Computed values

With r2SCAN+rVV10, we obtain for the cubic VRh₃(100)/tetragonal BaNb₇O₉(001) interface a separation work of 2.10 J/m2, a shortest distance across the interface of 2.09 Å and a ΔΦ (VRh₃ relative to BaNb₇O₉) of 2.01 eV.
Calculations on Pnma BaBr2(001) on P-3m1 Ge2Sb2Te5(0001) with r2SCAN+rVV10 yield a separation work of 0.24 J/m2, a shortest distance across the interface of 3.46 Å and an interface dipole of 0.17 eV.
Calculations on a film of cubic Sr₃BiN(110) on cubic magnesium indium sulfide (100) with r2SCAN+rVV10 with HSE06 band edges yield a VBM of Sr₃BiN relative to MgIn₂S₄ of 2.03 eV and a CBM of Sr₃BiN relative to MgIn₂S₄ of 0.03 eV.
Calculations on the orthorhombic Cr₃C(001)/tetragonal barium peroxide (110) interface with r2SCAN+rVV10 (remark: this method failed a lab check: work of separation) yield a separation work of 5.47 J/m2.
Calculations on the orthorhombic magnesium heptaboride (011)/rhombohedral germanium telluride (112̄0) interface with r2SCAN+rVV10 yield a separation work of 1.37 J/m2, a shortest distance across the interface of 2.13 Å and an interface dipole of 0.26 eV.
With r2SCAN+rVV10, we obtain for the molybdenum(110)/lithium gallate (010) interface (remark: the interface didn't stay intact; this method failed a lab check: a work of adhesion's change between two substrates) an ideal work of separation (W_sep) of 2.17 J/m2, a W_ad (capped at 2γ_metal) of 2.17 J/m2 and a contact angle of 111 degrees.
With r2SCAN, we obtain for Hf₀.₉Sc₀.₁O₁.₉₅ in contact with indium antimonide (remark: a learned potential made the glass; this method failed its lab check) a gate dielectric density of 8.464 g/cc and a high-frequency dielectric constant of the insulator of 4.087.
Calculations on tetragonal Mg₂NF(001) with a cubic Co₂MnGe(100) overlayer with r2SCAN+rVV10 with HSE06 band edges (remark: this method failed a lab check: a barrier's change between two metals on one substrate) yield a Schottky barrier Φ_n of 1.25 eV and a Schottky barrier Φ_p of 2.42 eV.